crystal; symmetry; system; theory; computed smallest direct gap [eV]
InAl4P3As2; R3m; (11-20) surface, 4.0 Å film; LAK; 2.646